DFT results

With DFT (r2SCAN), we obtain for BaZnGeSe$_{4}$ (#40) a crystal density of 4.78 g/cm³, an energy above the lowest-energy combination of other phases of -3 meV per atom and an E$_{coh}$ of 3.62 eV per atom. When it is measured, the density is 4.897 g/cm³ (orthorhombic, from X-ray cell).
With DFT (r2SCAN), we obtain for sulvanite copper niobium selenide a crystal density of 5.48 g/cm³, an energy above the lowest-energy combination of other phases of -94 meV per atom and an E$_{coh}$ of 4.14 eV per atom.
With r²SCAN+rVV10, we obtain for KIn2Se2 (R-3m) a crystal density of 4.41 g/cm³, an E$_{coh}$ of 3.06 eV per atom and an electronic DOS g(E$_{F}$) of 0.364 per eV per atom.
Calculations on TiSe$_{3}$ (titanium triselenide) (#11) with rev-vdW-DF2 yield a crystal density of 5.55 g/cm³, an energy above the lowest-energy combination of other phases of 8 meV per atom and an electronic DOS g(E$_{F}$) of 0.25 per eV per atom.
Calculations on ScHf$_{5}$ (#189) with DFT (r2SCAN) yield a crystal density of 11.51 g/cm³, an energy above the lowest-energy combination of other phases of -3 meV per atom, an E$_{coh}$ of 5.98 eV per atom and an electronic DOS g(E$_{F}$) of 0.60 per eV per atom.
With DFT (r2SCAN), we obtain for Ag$_{2}$GeS$_{3}$ (#36) a crystal density of 4.76 g/cm³, an energy above the lowest-energy combination of other phases of 5 meV per atom and an E$_{coh}$ of 3.38 eV per atom. Experimentally, it has a density of 4.828 g/cm³ (orthorhombic, calculated from lattice parameters, X-ray).
Calculations on LaAgF$_{4}$ (#123) with DFT (r2SCAN) yield a crystal density of 5.61 g/cm³, an energy above the lowest-energy combination of other phases of 58 meV per atom and an E$_{coh}$ of 5.05 eV per atom.
With DFT (r2SCAN), we obtain for Heusler Co$_{2}$VSn a crystal density of 8.95 g/cm³, an energy above the lowest-energy combination of other phases of -2 meV per atom, an E$_{coh}$ of 4.43 eV per atom and an electronic DOS g(E$_{F}$) of 0.91 per eV per atom.